First-principles data

formula & space group & method & volume per atom [Å^3/atom] \\
\hline
RhPd12Au3 & P4/mmm & DFT-r2SCAN & 15 \\
Ag₂SnGeBr₆ & R3 & r2SCAN+rVV10 & 30 \\
Sr2GaSbP & P21/m & r2SCAN+rVV10 & 30 \\
rubidium uranium neptunium oxide (Rb₃U₂NpO₉) & P3̄m1 & r2SCAN+U & 16 \\